DFT results

Within optB88-vdW//rev-vdW-DF2, the CH3C(C)C(CH2)CH2* + O* → CH3C(C)C(CH)CH2* + OH* step on the (10-15) surface of Ru (remark: the same calculation in rev-vdW-DF2 missed its lab check; a much lower path may exist) is found to have an activation barrier from the separately adsorbed reactants of 2.04 eV.
Within RPBE//rev-vdW-DF2, Al(CH3)3* + MoO2Br2* → Al(CH3)3Br* + MoO2Br* on Mo(111) (remark: close to its periodic image, so may depend on the cell's size; a much lower path may exist; only an estimate, as no saddle converged; further bonds break past the saddle) is found to have an activation barrier from the separately adsorbed reactants of 2.70 eV.